ScSbSeTe2, sheet, +0.5% uniaxial strain along the shortest lattice vector / PBE (remark: doubtful) / electron affinity χ: 4.99 eV